a-SiO2 surface, OH coverage 4.1 nm⁻², reaction O-H* + O-InMe2* → (O)2InMe* + CH4 (later ligand exchange; following O-H* + InMe3 → O-InMe2* + CH4; the grafted In is bonded to one O of the surface), cell cross-section 1.45 nm² parallel to the surface | RPBE//r²SCAN+rVV10 (remark: not checked against measurements; includes a rearrangement after desorption; one patch of a glass that a learned potential made) | desorption energy of the gaseous product: -0.32 eV